DFT results

fluorinated wurtzite ZnO(10-10) with 11.9 F per nm², surface Zn atom (bonded to O and 2 F, and to Cl of the adsorbate; 1.3 Å below the adsorbate-free surface's top heavy atom) beside reacted SiCl4 (split into Cl3Si (on O) and Cl (on Zn)), adsorbed at an areal density of 0.75/nm²
functional: r2SCAN+rVV10
remark: the surface is metastable, as it has a lower form; other products may be lower
bond length Zn-O: 1.93 Å
shortest bond length Zn-F: 1.94 Å
longest bond length Zn-F: 2.08 Å
bond length Zn-Cl (to the adsorbate): 2.27 Å